[a search for hops corrected in HSE06 (with a learned potential, which alone relaxed some or all structures)] CuFe2GaTe4 (space group I-42m), ion: Cu, by: vacancy, directions: 1 (remark: here with no correction for the supercell's size): Em(V_Cu) along the lowest-barrier path (HSE06) = 1.16 eV
[r²SCAN] MnFe4Ga (space group P-1), (010) face: work function Φ = 4.08 eV
[r²SCAN+U] Ca2TaMoO6 (space group P2_1/m): magnetic moment per atom = 0.00 Bohr magnetons per atom
[r²SCAN+DMFT at 600 K with a fixed double counting, paramagnetic] Ti10Al3Sb3 (space group P-62m): DMFT gap in the paramagnetic phase = 0.0 eV, ratio of the DMFT effective mass to the band mass = 1.24, DMFT Sommerfeld coefficient per mole of formula units = 31.0 mJ/(mol K²), highest DMFT-calculated instantaneous local moment along the quantization axis = 1.65 Bohr magnetons, largest PM-state long-lived site magnetic moment along one axis calculated with DMFT = 0.18 Bohr magnetons